Calculated properties

With HISS, we obtain for a Ga dangling bond (backed by three N) with added SH near the interface of Al2O3 on Al0.25Ga0.75N(0001) (in the Al$_{0.25}$Ga$_{0.75}$N, 0.8 Å away from interface 1 with Al$_2$O$_3$, gallium face (0001)) (remark: one site in one model; the site was built around H, so may be tight; a lower structure may be missing; the passivant also bonds to other atoms; a nearby site is lower; a lower state of another sort isn't counted; its depth differs with its charge; not checked against measurements) a binding energy (positive if bound) relative to a free SH radical (Fermi level at the VBM of Al0.25Ga0.75N) of 1.26 eV.